Computed values

When AgIn2Zr5 (Cmmm) is calculated with r2SCAN, the atomic volume is 21.8 Å^3/atom. When CsLaMgTe3 (Cmcm) is calculated with r2SCAN+rVV10, the atomic volume is 39.9 Å^3/atom.